Calculations on GdPd5PtBi (space group P4/mmm) with r2SCAN yield a volume of 17.4 Å³ per atom.